First-principles data

At the DFT (r2SCAN) level, MoW5Ta (010) (Fmm2) (11.2 Å thin film) shows a mean nearest-neighbor separation of 2.705 Å, a height difference between the highest and lowest nuclei in the film of 9.252 Å and a minimum atomic pair distance r_min of 2.652 Å.
According to DFT-PBEsol, Nb2Zr3N5 (110) (C2/m) (12.0 Å thin film) has an average DOS within approximately ±0.2 eV of the Fermi level of 0.369 states/eV per atom.
At the DFT-PBEsol level, RbCu2I3 (Pnma) shows a calculated electronic band gap of 2.13 eV.
At the DFT-PBEsol level, Ca2YAu3 (Cmmm) shows a frequency of the lowest Γ-point optical mode (negative values denote imaginary frequencies) of 34.02 1/cm.
According to hybrid DFT (HSE06), Ni3Fe2Mn5 (110) (Cmmm) (9.3 Å thin film) (remark: doubtful) has an E_vac − E_F of 3.87 eV.
According to DFT (r2SCAN), Hf substituting for Zr in L12 Rh3Zr (1 out of 8) has a substitutional energy of -0.18 eV.
At the OFR2 level, Ni4PdPt3 (P4mm) shows an E_form of -0.06 eV atom⁻¹.
At the DFT (r2SCAN) level, Hg2Cd2MgTe5 (11-20) (R3m) (9.2 Å thin film) shows a calculated direct band gap of 1.503 eV.